DFT results

[r2SCAN] orthorhombic Ta3GeC in Cmcm (remark: without LO-TO splitting): highest Γ-point phonon frequency = 727 cm⁻¹
[PBEsol] tetragonal Cu2AgZn in P4/mmm (remark: without LO-TO splitting): highest Γ-point phonon frequency = 221 cm⁻¹
[HSE06] rhombohedral V3Mo2 in R-3m, at 12 GPa (remark: without LO-TO splitting): highest Γ-point phonon frequency = 307 cm⁻¹
[PET-OMAD-S (machine-learned potential)] orthorhombic ScGaAl2N4 in Cmmm (remark: without LO-TO splitting): highest Γ-point phonon frequency = 736 cm⁻¹
[PBEsol] NaCuS in P4/nmm (remark: without LO-TO splitting): highest Γ-point phonon frequency = 268 cm⁻¹
[r2SCAN] hexagonal YPd2Al in P63/mmc, +2.25% shear strain between [11-20] and [1-100] (remark: without LO-TO splitting): highest Γ-point phonon frequency = 295 cm⁻¹
[PBEsol] hexagonal ZrN in P-62m, +2.4% biaxial strain in the (0001) plane (remark: without LO-TO splitting): highest Γ-point phonon frequency = 628 cm⁻¹
[HSE06] trigonal InGaNBi in P3m1 (remark: without LO-TO splitting): highest Γ-point phonon frequency = 587 cm⁻¹
[CHGNet 0.3.0 (machine-learned potential)] tetragonal Pt8NiPd in P4/m, -1.6% biaxial strain in the (001) plane (remark: without LO-TO splitting): highest Γ-point phonon frequency = 155 cm⁻¹
[PBEsol] tetragonal Ac3O4Br in P4/mmm (remark: without LO-TO splitting): highest Γ-point phonon frequency = 494 cm⁻¹
[HSE06] Ir2InCd in P4/mmm (remark: without LO-TO splitting): highest Γ-point phonon frequency = 200 cm⁻¹
[PBEsol] orthorhombic La2Pt3Si in Pmm2 (remark: without LO-TO splitting): highest Γ-point phonon frequency = 361 cm⁻¹
[LDA] monoclinic CdGe2Cl6 in C2/m (remark: without LO-TO splitting): highest Γ-point phonon frequency = 257 cm⁻¹
[PET-OMat-S (machine-learned potential)] Hf2SnGeO8 in Cmm2 (remark: without LO-TO splitting): highest Γ-point phonon frequency = 763 cm⁻¹
[r2SCAN] tetragonal RbK3Na4S4 in I4mm, +5.4% shear strain between [100] and [001] (remark: without LO-TO splitting): highest Γ-point phonon frequency = 245 cm⁻¹
[r2SCAN] C15 NbCr2, -2.4% uniaxial strain along [110] (remark: without LO-TO splitting): highest Γ-point phonon frequency = 413 cm⁻¹